Calculated properties

## process SrCl(g) + e⁻ → Sr⁺(g) + Cl(g) + 2e⁻
PBE0-D3(BJ)//ωB97X-D3(BJ) results
remark: not checked against measurements
thermochemical reaction threshold ΔE(0 K): 9.97 eV